LaTe (100) (Fm-3m)/SiO2 (001) (P41212) interface; r²SCAN+rVV10; minimum distance across the interface d_min: 2.20 Å
CoPt (101) (P4/mmm)/SrAgP (10-10) (P63/mmc) interface; r²SCAN+rVV10; minimum distance across the interface d_min: 2.29 Å; interfacial dipole shift: 1.46 eV
PdCu3 (100) (Pm-3m)/TaB (010) (Cmcm) interface; r²SCAN+rVV10; minimum distance across the interface d_min: 2.52 Å
BN (0001) (P63/mmc)/Si (111) (Fd-3m) interface; r²SCAN+rVV10; minimum distance across the interface d_min: 3.01 Å
NiSi2 (111) (Fm-3m)/HfS2 (0001) (P-3m1) interface; r²SCAN+rVV10; minimum distance across the interface d_min: 2.32 Å; interfacial dipole shift: -0.771 eV
Ag (100) (Fm-3m)/Li3NbO4 (100) (I-43m) interface; r²SCAN+rVV10; minimum distance across the interface d_min: 2.52 Å; interfacial dipole shift: 1.18 eV
TaN (100) (Fm-3m)/LuNbO4 (110) (C2/c) interface; r²SCAN+rVV10; minimum distance across the interface d_min: 2.09 Å; interfacial dipole shift: 0.822 eV
Co2FeAl (110) (Fm-3m)/Si (110) (Fd-3m) interface; r²SCAN+rVV10; minimum distance across the interface d_min: 2.21 Å; interfacial dipole shift: -0.0336 eV
PtSe2 (0001) (P-3m1)/LaBO3 (100) (Pnma) interface; r²SCAN+rVV10; minimum distance across the interface d_min: 2.75 Å; interfacial dipole shift: 0.113 eV
YSi2 (001) (I41/amd)/BiSe2 (100) (C2/m) interface; r²SCAN+rVV10; minimum distance across the interface d_min: 2.26 Å; interfacial dipole shift: -0.635 eV
CaSnF6 (01-12) (R-3)/4H SiC (0001)B interface, lattice match 3; r²SCAN+rVV10; minimum distance across the interface d_min: 1.83 Å
TiC (100) (Fm-3m)/CaAgP (10-10) (P-62m) interface; r²SCAN+rVV10; minimum distance across the interface d_min: 1.85 Å; interfacial dipole shift: 0.891 eV
PdCoO2 (01-15) (R-3m)/BaTiO3 (100) (P4mm) interface, lattice match 2; r²SCAN+rVV10; minimum distance across the interface d_min: 1.89 Å; interfacial dipole shift: 0.394 eV
P213 RhSi(110) on R-3c AlF3(10-14); r²SCAN+rVV10; minimum distance across the interface d_min: 1.71 Å; interfacial dipole shift: -1.69 eV
YSi (001) (Cmcm)/Mg3P2 (110) (Ia-3) interface; r²SCAN+rVV10; minimum distance across the interface d_min: 2.32 Å; interfacial dipole shift: -0.267 eV
TaN (10-10) (P-62m)/Ni2In3 (10-10) (P-3m1) interface; r²SCAN+rVV10; minimum distance across the interface d_min: 2.25 Å